{"formula": "KTlAg2Cl6", "sg": "R3", "xc": "r2SCAN+rVV10", "E_above_hull [meV/atom]": 33, "energy of cohesion [eV atom⁻¹]": 2.85, "D_calc [g/cm³]": 4.27, "formation enthalpy with spin-orbit coupling [eV atom⁻¹]": -1.088}
{"formula": "monoclinic NaVF₄", "sg": "P2₁/c, No. 14", "xc": "r2SCAN+U", "bulk/shear modulus ratio": 2.93, "longitudinal speed of sound [km s⁻¹]": 4.63, "transverse acoustic velocity [km s⁻¹]": 2.24, "average sound velocity [km s⁻¹]": 2.52, "Debye temperature (ΘD) [K]": 321, "minimum phonon thermal conductivity [W/(m K)]": 0.93}
{"formula": "monoclinic RbTlPuCl₆", "sg": "Cc, No. 9", "xc": "r2SCAN+U", "width of the fully spin-polarized energy window below the VBM [eV]": 0.31, "opposite-spin conduction band edge above the CBM [eV]": 1.08}
{"formula": "AuBi2", "sg": "Pa-3", "xc": "r2SCAN+rVV10", "distance between the nearest gold and bismuth atoms [Å]": 2.87}
{"formula": "triclinic C₁₆H₁₅NO₃S", "sg": "P1̄, No. 2", "xc": "r2SCAN+rVV10", "hole eff. mass (6° from [11̄0]) [m₀]": 3.4, "hole eff. mass (25° from [111̄]) [m₀]": 23, "hole eff. mass (2° from [111]) [m₀]": 48}
{"formula": "LaIrZn2", "sg": "R3m", "xc": "DFT (r2SCAN)", "real part of the relative permittivity at 633 nm": -8.4, "Im(ε) at 633 nm": 19}
{"formula": "Mg2Rh12B7", "sg": "P-6", "xc": "DFT (r2SCAN)", "interband contribution to ε2 at 0.5 eV": 80, "interband contribution to ε2 at 0.75 eV": 59, "interband contribution to ε2 at 1 eV": 48, "interband contribution to ε2 at 1.25 eV": 43, "interband contribution to ε2 at 1.5 eV": 34, "interband contribution to ε2 at 2 eV": 26}
{"formula": "tetragonal LaPd₄Ga₂", "sg": "P4₂/mnm, No. 136", "xc": "DFT (r2SCAN)", "avg. Bader vol. (La) [Å3]": 21.1, "avg. Bader vol. (Pd) [Å3]": 18.7, "avg. Bader vol. (Ga) [Å3]": 14.2}
{"formula": "TaRu2Te6", "sg": "C2/m", "xc": "r2SCAN+rVV10", "Ta quadrupolar coupling magnitude [MHz]": 1415, "highest-frequency Ta NQR line [MHz]": 299}
{"formula": "cubic Ti₅Re₂₄", "sg": "I4̄3m, No. 217", "xc": "DFT (r2SCAN)", "shear modulus [GPa]": 99.5, "Young's modulus E [GPa]": 271, "lateral contraction ratio ν": 0.36, "D_calc [g/cm³]": 17.7, "bulk modulus under hydrostatic loading [GPa]": 330, "universal elastic anisotropy index": 0.12}
{"formula": "Co4ZnGa5", "sg": "P4/mmm", "xc": "DFT (r2SCAN)", "number of electrons in occupied 3d states per Co atom": 8.0, "cobalt 3d band centre (filled states only, Fermi level at zero) [eV]": -1.90, "number of electrons in occupied 3d states per Zn atom": 9.9, "zinc 3d band centre (filled states only, Fermi level at zero) [eV]": -8.34, "number of electrons in occupied 4s states per Ga atom": 1.1, "gallium 4s band centre (filled states only, Fermi level at zero) [eV]": -7.69}
{"formula": "monoclinic NaClO₂", "sg": "C2/c, No. 15", "xc": "r2SCAN shifted to the HSE06 gap", "refractive index (589 nm, 51° from c)": 1.47, "real part of the refractive index for E ∥ b at 589 nm": 1.64, "n(589 nm) at 23° from the a axis": 1.88}